crystal & space group & method & remark & result \\
\hline
orthorhombic LaLu$_{2}$O$_{6}$Y & Pmn2$_{1}$ & LDA & - & directionally averaged hole effective mass (harmonic mean) 1.101 m_0 \\
HfZr3Pt4Ga2Bi2 & C2 & GGA-PBEsol & - & directionally averaged hole effective mass (harmonic mean) 0.465 m_0; mixing enthalpy with respect to I$\bar{4}$2d Zr$_{2}$Pt$_{2}$GaBi and I$\bar{4}$2d Hf$_{2}$Pt$_{2}$GaBi -0.441 meV atom⁻¹ \\
monoclinic AsCuOSr$_{2}$ & P2$_{1}$/m & GGA-PBEsol & - & directionally averaged hole effective mass (harmonic mean) 0.255 m_0; shear modulus (VRH average) 38.76 GPa; modulus of elasticity (Hill average) 96.57 GPa; highest zone-center phonon frequency of the computed cell 452.9 cm⁻¹; Poisson's ratio from the Hill-averaged bulk and shear moduli 0.246; polycrystalline P-wave velocity 4.656 km s⁻¹ \\
monoclinic CuLaSe$_{3}$Sr & P2$_{1}$/m & optB88-vdW & doubtful & directionally averaged hole effective mass (harmonic mean) 1.225 m_0 \\
trigonal GaO$_{3}$Si & P$\bar{3}$1m & HSE & - & directionally averaged hole effective mass (harmonic mean) 0.590 m_0 \\
cubic Al$_{4}$LaO$_{12}$Sc$_{3}$ & Im$\bar{3}$m & GGA-PBEsol & - & directionally averaged hole effective mass (harmonic mean) 0.693 m_0; highest zone-center phonon frequency of the computed cell 844.6 cm⁻¹ \\
monoclinic MoO$_{4}$Zn & C2/c & GGA-PBEsol & - & directionally averaged hole effective mass (harmonic mean) 1.733 m_0; median of the energy distribution of optical transitions 5.575 eV \\
tetragonal Na$_{2}$PS$_{4}$Tl & I$\bar{4}$2m & LDA & doubtful & directionally averaged hole effective mass (harmonic mean) 0.724 m_0 \\